tetragonal Sr2Cd3ZnGa4 (P-4m2, No. 115) / DFT-PBEsol / volume: 22.3 Å³ per atom
orthorhombic Sc4AsTe3 (Cmmm, No. 65) / OFR2 / DOS within ~0.2 eV of E_F: 0.583 states/eV per atom